Calculated properties

potassium nitrite [P2_1/c, monoclinic], (001) face, t_film = 13.4 Å
functional: HSE12s
ionization potential: 6.49 eV

Na6AsBi [P-6m2, hexagonal], (11-20) face, t_film = 13.1 Å
functional: DFT (r2SCAN)
ionization potential: 3.57 eV

ilmenite zinc metastannate, (11-20) face, t_film = 10.6 Å
functional: DFT (r2SCAN)
remark: doubtful: the cell isn't fully relaxed
ionization potential: 7.25 eV

TeSe2, free-standing 2D crystal
functional: DFT (r2SCAN)
ionization potential: 5.79 eV